DFT results

crystal	space group	case	functional	remark	maximum PF/τ at 300 K [×10¹⁰ W/(m K² s)]	maximum PF/τ at 600 K [×10¹⁰ W/(m K² s)]	maximum PF/τ at 900 K [×10¹⁰ W/(m K² s)]
cubic B1 Sc3 Sn1	Pm3̄m	conduction electrons	r2SCAN + SOC	The undoped crystal's own electrons and holes change the coefficient by 10 μV/K or more up to 10²¹ per cm³ at 300 K, up to 10²¹ at 600 K and up to 10²¹ at 900 K, and the second set's often at heavier doping and lower temperature too. Those values, of which some even have their sign reversed, hang on the overlap, and on giving electrons and holes the same relaxation time. r2SCAN can close a real gap. HSE06 gives these bands no gap	1.1	0.64	0.35